Calculations on Pb2SnF6 in Pnma, #62 with r²SCAN+rVV10 yield a lowest optical vibration at Γ of 18 cm⁻¹, a highest vibration at Γ, with the longitudinal shift of 404 cm⁻¹ and a least principal static permittivity of 30.49. With r²SCAN+rVV10, we obtain for BiSbTeS2 in R3m, #160 a lowest optical vibration at Γ of 40 cm⁻¹, a highest vibration at Γ, with the longitudinal shift of 249 cm⁻¹ and a mean frequency of the polar vibrations of 95 cm⁻¹. With r²SCAN+rVV10, we obtain for LiCaAs in Pnma, #62 a lowest optical vibration at Γ of 91 cm⁻¹ and a highest vibration at Γ, with the longitudinal shift of 399 cm⁻¹. With r²SCAN+rVV10, we obtain for BaAc2Te4 in I-42d a lowest optical vibration at Γ of 54 cm⁻¹ and a highest vibration at Γ, with the longitudinal shift of 148 cm⁻¹. Calculations on K2BiCuCl6 in R3 with r²SCAN+rVV10 yield a lowest optical vibration at Γ of 45 cm⁻¹ and a highest vibration at Γ, with the longitudinal shift of 285 cm⁻¹. Calculations on Cs2AgBiI6 in I4/m, #87 with r²SCAN+rVV10 yield a lowest optical vibration at Γ of 24 cm⁻¹ and a highest vibration at Γ, with the longitudinal shift of 140 cm⁻¹. With r²SCAN+rVV10, we obtain for NaBi3O4Cl2 in Amm2, #38 a lowest optical vibration at Γ of 79 cm⁻¹ and a highest vibration at Γ, with the longitudinal shift of 588 cm⁻¹. Calculations on InSiTe3 in P-31m, #162 with r²SCAN+rVV10 yield a lowest optical vibration at Γ of 38 cm⁻¹ and a highest vibration at Γ, with the longitudinal shift of 488 cm⁻¹. With r²SCAN+rVV10, we obtain for YBr4O(ClO2) in P-1 a lowest optical vibration at Γ of 27 cm⁻¹ and a highest vibration at Γ, with the longitudinal shift of 910 cm⁻¹. Calculations on RaIF in P4/nmm, #129 with r²SCAN+rVV10 yield a lowest optical vibration at Γ of 59 cm⁻¹, a highest vibration at Γ, with the longitudinal shift of 287 cm⁻¹ and a mean frequency of the polar vibrations of 91 cm⁻¹. Calculations on Zn(ClO4)2 in P21/c, #14 with r²SCAN+rVV10 yield a lowest optical vibration at Γ of 57 cm⁻¹ and a highest vibration at Γ, with the longitudinal shift of 1280 cm⁻¹. With r²SCAN+rVV10, we obtain for Hg2Zn3(CN)4Cl2 in C222 a lowest optical vibration at Γ of -13 cm⁻¹ and a highest vibration at Γ, with the longitudinal shift of 2264 cm⁻¹. Calculations on Mg2In in Pnma with DFT-r2SCAN yield a lowest optical vibration at Γ of 41 cm⁻¹ and a highest vibration at Γ, without the longitudinal shift of 243 cm⁻¹. Calculations on LiLaWH9 in P-6m2, #187 with DFT-PBEsol yield a lowest optical vibration at Γ of 92 cm⁻¹, a highest vibration at Γ, without the longitudinal shift of 1854 cm⁻¹ and a frequency of H in step with its own copies of 1164 cm⁻¹. With r²SCAN+rVV10, we obtain for Cs2AuP in Cmcm a lowest optical vibration at Γ of 37 cm⁻¹ and a highest vibration at Γ, with the longitudinal shift of 302 cm⁻¹. Calculations on chalcopyrite MgSiAs2 with r²SCAN+rVV10 yield a lowest optical vibration at Γ of 83 cm⁻¹ and a highest vibration at Γ, with the longitudinal shift of 418 cm⁻¹.